r2SCAN+rVV10 gives an AgAlSe2(103)/AgInS2(103) junction, lattice match 4 (remark: not checked against measurements) a barrier height for holes going from AgAlSe2 to AgInS2 of 0.02 eV and a barrier height for electrons going from AgInS2 to AgAlSe2 of 1.00 eV. r2SCAN+rVV10 gives Nb(110) in contact with S-terminated Ti2SC(0001) (211 MAX type) a work of separation W_sep of 3.40 J/m^2, a W_adh (upper limit 2 × metal surface energy) of 3.40 J/m^2, a θc of 68 degrees and an interlayer distance at the interface of 1.99 angstrom. r²SCAN predicts that interstitially incorporated Cl at the SiO2/Si(001) boundary, graded interface structure (at a coverage of 1.69 × 10¹⁴ atoms cm⁻²) (remark: another sort of site lies lower; energies inside the insulator are largely the cost of charging the slab; a lone dopant may differ; an idealized interface; this method failed its lab check) has an E_rel of an interstitial in bulk Si vs. the main interface site of 2.32 eV, a ΔE(X_O, interface) vs. main interface site of -0.25 eV, an energy difference, interfacial interstitial minus principal interface site of 0.00 eV, a ΔE (interstitial in SiO2 interior minus main interface site) of 1.01 eV and a ΔE (substituting for O in bulk SiO2, relative to the main interface site) of 0.59 eV. r2SCAN+rVV10 with HSE06 band edges gives Co2MnSi(110)/Cu3TaS4(110) (remark: this method failed a lab check: a barrier's change between two metals on one substrate) an n-type Schottky barrier height of 1.36 eV and a p-type Schottky barrier height of 1.49 eV. r²SCAN gives HfSi/Si(111), with segregated Te a specific interfacial energy of 1.27 J/m^2. r2SCAN with HSE06 band edges predicts that Ir on SiGe(001) has an n-type Schottky barrier height of 0.84 eV and a p-type Schottky barrier height of 0.20 eV. r2SCAN+rVV10 predicts that Fm-3m Rh(111) on P63/mcm Sc5Si3(0001) has a work of separation W_sep of 4.31 J/m^2, a minimum interfacial distance of 2.29 angstrom and a contact potential difference of 1.05 eV. r2SCAN with HSE06 band edges predicts that Zr2Ag/c-BN(001) (remark: this method failed its lab check) has an n-type Schottky barrier height of 2.91 eV and a p-type Schottky barrier height of 2.87 eV. r2SCAN with HSE06 band edges gives Sc2Sb/ZnO(0001) (remark: this method failed its lab check) an n-type Schottky barrier height of -0.83 eV and a p-type Schottky barrier height of 3.33 eV. a dielectric-dependent hybrid + spin-orbit coupling predicts that a KSbO3/KTaO3 heterostructure (substrate: SrTiO3(001)) (remark: this method failed a lab check: barrier for electrons) has a barrier height for electrons going from KSbO3 to KTaO3 of 2.577 eV. r2SCAN+rVV10 with HSE06 band edges predicts that an InBO3(10-11)/Ca5P3O12F(10-11) junction has a barrier height for holes going from InBO3 to Ca5P3O12F of 0.06 eV and a barrier height for electrons going from Ca5P3O12F to InBO3 of -2.73 eV. r2SCAN+rVV10 predicts that Ag(111) in contact with Sb2O3(100) (valentinite type) has an interlayer distance at the interface of 2.65 angstrom. r²SCAN predicts that Pd2As/Ge(110) has a specific interfacial energy of 0.27 J/m^2. r²SCAN predicts that Ba3Mo deposited on a-ZrO2 (remark: a learned potential made the glass) has a work function of the separated electrode of 2.303 eV. r2SCAN+rVV10 predicts that AlInAs2(112) [zincblende (110)]/AlGaAs2(100) [zincblende (110)], lattice match 3 has an ideal work of separation of 1.84 J/m^2, a minimum distance across the interface of 2.43 angstrom and an interfacial dipole shift of -0.06 eV. r²SCAN predicts that Mo8P5 on Ge(001) has a specific interfacial energy of 1.16 J/m^2.